[r2SCAN+rVV10 shifted to the HSE06 gap] C₁₂H₂₆Cl₂N₂O₄Pd [P1̄]: threshold energy for direct absorption of 1 per micrometer = 4.65 eV, theoretical absorption onset relative to the band gap = 0.66 eV, threshold energy for direct absorption of 10 per micrometer = 5.56 eV, linear absorption coefficient (direct transitions, 589 nm) = 0.00 per μm, ideal solar cell efficiency for a 0.5 μm thick absorber with direct absorption only = 0.0 %
[r2SCAN+rVV10 shifted to the HSE06 gap] Rb1 S4 Ti1 Y1 [P2₁/m]: threshold energy for direct absorption of 1 per micrometer = 3.22 eV, theoretical absorption onset relative to the band gap = 0.17 eV, threshold energy for direct absorption of 10 per micrometer = 3.34 eV, linear absorption coefficient (direct transitions, 589 nm) = 0.00 per μm, ideal solar cell efficiency for a 0.5 μm thick absorber with direct absorption only = 2.8 %